First-principles data

[GGA-PBE] YScInN3 (C2/m), Ge substitutional on In, 16.7% Ge-doped: theoretical largest E_g near the Fermi energy = 0.923 eV, theoretical energy separation between the highest filled and lowest empty states = 0.000 eV
[RPBE] 4H-Ag(0001) surface, t_film = 11.9 Å: workfunction = 4.3 eV [experiment: Ag (Fm-3m): work function = 4.3 eV (approximate)]
[GGA-PBEsol] ordered Mg0.25Cd0.5Zn0.25S (Pm), neutral Cu interstitial, relative to the pure elements, supercell of 32 atoms: defect formation energy = 2.3 eV
[AM05] HfZr2CN2 (P3m1): density of states N(E) averaged over approximately E_F ± 0.4 eV = 0.297 states/eV per atom
[PBE+D3] MgZn5O6 (Cm): ΔH_f = -1.6 eV per atom
[PET-OMAD-S (machine-learned potential)] ordered In0.2Ga0.4Al0.4P0.2As0.8 (Cm): bulk modulus B_0 = 65 GPa
[GGA-PBE] Li3Pb (Fm-3m): density of states N(E) averaged over approximately E_F ± 0.4 eV = 0.331 states/eV per atom
[GGA-PBE] TiVO4(100) surface (Cmmm), t_film = 9.8 Å: workfunction = 6.0 eV